First-principles data

| compound | space group | system | method | remark | result | measured |
|---|---|---|---|---|---|---|
| Sb4GaNAs4 | I-4 | - | DFT (PBEsol) | - | volume 23.4 Å³ per atom | - |
| In$_{6}$Cd$_{4}$O$_{12}$Te | I-43m | - | DFT (r2SCAN) | doubtful | hole mass (harmonic mean over directions) 0.626 m_e | - |
| fluorine (F) | Cmce | at 3 GPa | DFT (LDA) | - | volume 10.0 Å³ per atom | - |
| Y$_{2}$S$_{2}$BrI | Pmm2 | - | HSE06+D3(BJ) | - | calculated band gap 3.53 eV | - |
| KLaSn2O6 | C2/m | - | DD-r²SCANH+SOC | - | calculated smallest direct gap 5.885 eV | - |
| AlGaP$_{2}$ | P3m1 | - | PET-OMAD-S (machine-learned potential) | - | volume 20.3 Å³ per atom | - |
| Ni$_{2}$PtGe$_{3}$ | P4/mmm | - | hybrid DFT (HSE06) | - | calculated band gap 0.00 eV | - |
| calcium oxide (CaO) | P6$_{3}$/mmc | -0.75% biaxial strain in the (0001) plane | DFT (r2SCAN) | - | lowest optical phonon at the zone centre (negative if imaginary) 187.8 cm⁻¹; mean electronic relative permittivity 3.599; long-wavelength refractive index (mean over directions) 1.897; birefringence (extraordinary less ordinary index) 0.042 | unstrained CaO (lime, Fm-3m): refractive index 1.84 (average index); unstrained CaO (rock-salt, Fm-3m): electronic permittivity 3.3 |
| InKO$_{2}$ | P6$_{3}$/mmc | - | r²SCAN+D4 | - | volume 14.4 Å³ per atom | - |
| Lu2AlSi2 | Immm | - | hybrid DFT (HSE06) | - | energy of formation -0.74 eV per atom | - |
| Ca2PtGaO6 | R-3 | - | MACE-MPA-0 (machine-learned potential) | - | volume 11.8 Å³ per atom | - |
| Zn$_{3}$Mg$_{2}$O$_{5}$ | I4/mmm | +2% biaxial strain in the (001) plane | rigid-ion Morse (force field) | - | energy relative to the unstrained cell 7.001 meV/atom; mean in-plane stress, positive in tension 5.769 GPa | - |